DFT results

titanium nitride TiN in Fm-3m, atomic copper adsorbed on the (100) surface, unreconstructed vicinal (501) surface, steps along [010], terrace width 10.5 Å, one Cu per 8.4 Å of step length, Cu at a mid-terrace site coordinated to 2 terrace Ti by DFT-PBEsol -> height h above the ideal (unrelaxed) terrace 2.14 Å, nearest Cu–Ti separation 2.61 Å
NiAl in Pm-3m, adsorbed atomic Cl on the (110) surface, unreconstructed, with the step along [1-11], on the vicinal (5 4 -1) surface with terraces 10.5 Å wide, one Cl per 9.9 Å of step, with Cl in the terrace's middle, bonded to 1 Ni of the terrace and 2 Al of the terrace by DFT-PBEsol -> height h above the ideal (unrelaxed) terrace 1.92 Å, nearest Cl–Ni separation 2.36 Å
RuAl in Pm-3m, adsorbed atomic H on the (110) surface, unreconstructed, with the step along [1-11], on the vicinal (5 4 -1) surface with terraces 10.9 Å wide, one H per 10.3 Å of step, with H in the terrace's middle, bonded to 1 Ru of the terrace by DFT-PBEsol -> height h above the ideal (unrelaxed) terrace 1.58 Å, nearest H–Ru separation 1.63 Å
Co in Fm-3m, atomic fluorine adsorbed on the (111) surface, fcc-hollow adsorption of F midway between close-packed steps (type B, triangular microfacet), 3-fold coordinated by terrace Co, F–F spacing 7.3 Å in the step direction, unreconstructed vicinal (332) with 11.3 Å terraces by DFT-PBEsol -> height h above the ideal (unrelaxed) terrace 1.46 Å, nearest F–Co separation 2.04 Å
Rh in Fm-3m, foreign Si atom on the (111) crystal face, stepped (332) slab, no reconstruction, step type: B (close-packed, triangular microfacet), terrace width: 12.3 Å, coverage: 1 Si per 8.0 Å of step, adatom site: terrace hcp by DFT-PBEsol -> height h above the ideal (unrelaxed) terrace 1.62 Å, nearest Si–Rh separation 2.30 Å
Ru in P6_3/mmc, atomic phosphorus adsorbed on the (0001) surface, phosphorus bonded to 3 terrace ruthenium atoms in an hcp hollow in the middle of the terrace, one adsorbate per 8.1 Å of step, for the close-packed B step with a triangular microfacet on unreconstructed vicinal (01-19), terraces of mean width 10.5 Å separated by alternating A and B steps by DFT-PBEsol -> height h above the ideal (unrelaxed) terrace 1.57 Å, nearest P–Ru separation 2.28 Å